DFT (r2SCAN) gives a Ti interstitial in baddeleyite-type HfO2 (spin magnetic moments of 0 and 1 μB in charge states 0 and -1, respectively) (remark: the spin is unsure) a mass-weighted structural difference ΔQ = (Σ mi ΔR_i²)^½ between charge states 0 and -1 of 5.09 amu^½ Å and a maximum atomic displacement between charge states 0 and -1 of 0.54 Å.

hybrid DFT (HSE06) gives a Mg-on-Si substitution in quartz (SiO2) (P3_221) (spin magnetic moments of 1 and 0 μB in charge states +1 and 0, respectively) (remark: it has rearranged away from the named sites; the same atoms are lower as another defect) a mass-weighted structural difference ΔQ = (Σ mi ΔR_i²)^½ between charge states +1 and 0 of 3.32 amu^½ Å and a maximum atomic displacement between charge states +1 and 0 of 0.39 Å.

DFT (r2SCAN) gives a Bi-on-Si substitution in beta-Si3N4 (P6_3/m) (μ_tot(q = 0) = 1 μB, μ_tot(q = -1) = 0 μB, q = 0 in a metastable atomic configuration) (remark: it has rearranged away from the named sites; one charge is never the lowest (negative U)) a mass-weighted structural difference ΔQ = (Σ mi ΔR_i²)^½ between charge states 0 and -1 of 1.11 amu^½ Å and a maximum atomic displacement between charge states 0 and -1 of 0.10 Å.

hybrid DFT (HSE06) predicts that a Ru interstitial in wurtzite GaN (P6_3mc) (μ_tot(q = +1) = 1 μB, μ_tot(q = 0) = 0 μB, q = 0 in a metastable atomic configuration) (remark: one charge is never the lowest (negative U); one charge would lose its carrier to a band) has a mass-weighted structural difference ΔQ = (Σ mi ΔR_i²)^½ between charge states +1 and 0 of 6.32 amu^½ Å and a maximum atomic displacement between charge states +1 and 0 of 0.44 Å.

hybrid DFT (HSE06) predicts that a Mg interstitial in diamond cubic Si (Fd-3m) (spin magnetic moments of 0 and 1 μB in charge states +2 and +1, respectively) (remark: depends on the cell's size) has a mass-weighted structural difference ΔQ = (Σ mi ΔR_i²)^½ between charge states +2 and +1 of 0.22 amu^½ Å and a maximum atomic displacement between charge states +2 and +1 of 0.01 Å.

HISS predicts that N on O's site in beta-Ga2O3 (C2/m) (on the O site with 3 Ga neighbours at a mean 1.91 Å, net spin 0 μB at charge +3 and 1 μB at charge +2, in a metastable form at charge +3) (remark: one charge is never the lowest (negative U); a lower electronic state was found) has a mass-weighted structural difference ΔQ = (Σ mi ΔR_i²)^½ between charge states +3 and +2 of 3.10 amu^½ Å and a maximum atomic displacement between charge states +3 and +2 of 0.22 Å.

hybrid DFT (HSE06) gives the vacancy-C pair (V_Si–C_Si) in zinc blende Si0.5Ge0.5 (ordered compound, not a random alloy, M_tot(q = +1) = 1 μB, M_tot(q = 0) = 0 μB) (remark: the same atoms are lower as another defect; the spin is unsure; may be a broken-symmetry spin state) a mass-weighted structural difference ΔQ = (Σ mi ΔR_i²)^½ between charge states +1 and 0 of 4.54 amu^½ Å and a maximum atomic displacement between charge states +1 and 0 of 0.33 Å.

DFT (r2SCAN) gives a Pd-on-Si substitution in 4H-SiC (Si_h site, net magnetic moment 0 μB when the charge is +2 and 1 μB when it is +1) a mass-weighted structural difference ΔQ = (Σ mi ΔR_i²)^½ between charge states +2 and +1 of 0.69 amu^½ Å and a maximum atomic displacement between charge states +2 and +1 of 0.08 Å.